At the DFT-HSE06 level, ordered Ge₀.₂₅Si₀.₇₅ (I4̄2d) (+1.5% uniaxial strain along [100]) shows a unit-cell edge length c of 10.95 Å, a density of 3.120 g/cc, an average nearest-neighbor distance of 2.373 Å, a shortest bond length from Ge to its first coordination sphere of 2.408 Å, a longest Ge bond length in the first coordination shell of 2.408 Å and an average lateral strain of -0.388 %.
According to DFT-PBEsol, Ag2ZnGeS4 (I-42m) (remark: without LO-TO splitting) has a highest Γ-point phonon frequency of 367 1/cm.
According to DFT-r2SCAN, Ag3PS4 (Pmn21) has a longest S bond length in the first coordination shell of 2.071 Å.
According to DFT-HSE06, InB3As2Sb2 (C2) has a calculated VBM–CBM gap of 0.63 eV.
According to DFT-HSE06, LaInAlGe₂ (P3m1) has a DOS near EF (about ±0.2 eV) of 0.297 states/eV per atom.
According to DFT-PBEsol, Pd₅CdAs (P4/mmm) has a phonon-limited basal-plane resistivity at 300 K of 9.315 μΩ·cm, a c-axis electron-phonon resistivity at 300 K of 7.654 μΩ·cm, an EPC constant λ of 0.179 and an electron mean free path at 300 K of 17.86 nm.
At the WC level, TiAlC (P4/nmm) (remark: doubtful: it includes the strain energy of another functional's geometry) shows a formation energy of -0.50 eV/atom.
At the DFT-r2SCAN level, LaCd₂ (P6/mmm) shows a resistivity–mean free path product in the basal plane of 18.61 10⁻¹⁶ Ω m² and a c-axis resistivity–mean free path product of 8.329 10⁻¹⁶ Ω m².
At the r2SCAN+SOC level, Ta3Ir5 (Amm2) shows a DOS near EF (about ±0.2 eV) of 0.501 states/eV per atom.
According to DFT-r2SCAN, Zr6Ti4ZnAg (I4/mmm) (remark: without LO-TO splitting) has a highest Γ-point phonon frequency of 226 1/cm.
According to DFT-PBEsol, KBe₂BO₃F₂ (R32) (-2.25% biaxial strain in the (10-10) plane) has a strain energy of 4.917 meV per atom and a mean in-plane stress (negative in compression) of -3.014 GPa.
According to PET-OMAD-S (machine-learned potential), K2HgSnSSe3 (Cm) has a lowest Γ-point phonon frequency excluding acoustic modes (imaginary reported as negative) of 44.70 1/cm.
At the DFT-HSE06 level, AuMnO2 (C2/m) (on the lattice of AgMnO2) shows a largest on-site spin moment of 3.537 μ_B.
At the r2SCAN+D3(BJ) level, WMo₂S₅Te (P3m1) (+0.5% biaxial strain in the (0001) plane) shows a lattice strain Δd/d0 of the (0001) planes of -0.358 %.
According to DFT-r2SCAN, CsNbI6 (R-3m) has a density of 4.087 g/cc, an average nearest-neighbor distance of 2.983 Å, a lattice parameter a of 8.000 Å, a unit-cell edge length c of 21.71 Å and a mean first-shell distance at the I site of 2.769 Å.
According to AM05, γ′-tetracobalt nitride has a magnetic moment of 1.23 μB/atom.
According to DFT-PBEsol, Zr4AuSnC2 (P-6m2) has a bulk resistivity at room temperature of 42.5 μΩ·cm.
According to DFT-r2SCAN, TiFe (Cmmm) (on the lattice of MnFe) (remark: doubtful: it relaxed to a cell whose proportions differ from the given one's by over 8%; without LO-TO splitting) has a highest Γ-point phonon frequency of 350 1/cm.
According to DFT-r2SCAN, Ga₅Al₂NAs₆ (R3m) has a cell volume per atom of 21.2 Å³ per atom.
At the DFT-PBEsol level, Ga₅PAsSb₃ (R3m) (+0.5% uniaxial strain along [11-20]) shows a calculated VBM–CBM gap of 0.00 eV.
According to HSE06+D3(BJ), 1T-zirconium ditelluride (P3̄m1) (+1% uniaxial strain along [11-20]) (remark: without LO-TO splitting) has a highest Γ-point phonon frequency of 240 1/cm.
At the DFT-HSE06 level, ordered Cr₄Al₀.₅In₀.₅ (P1̄) (remark: not the ground state; doubtful) shows a calculated VBM–CBM gap of 0.00 eV.
According to DFT-HSE06, NiSn (P6₃/mmc) has a DOS near EF (about ±0.2 eV) of 0.387 states/eV per atom and an average Fermi velocity of 9.612 10⁵ m/s.
At the DFT-r2SCAN level, Sc₄HfTiIr₆ (C2/m) (-1% biaxial strain in the (100) plane) shows a longest Sc bond length in the first coordination shell of 3.372 Å and a lattice strain Δd/d0 of the (100) planes of 0.891 %.